{"formula": "LaCu3", "sg": "Cmcm", "xc": "r²SCAN", "density [g cm⁻³]": 7.78, "cohesive energy (E_coh) [eV atom⁻¹]": 4.04, "total DOS at the Fermi energy [per eV per atom]": 0.473}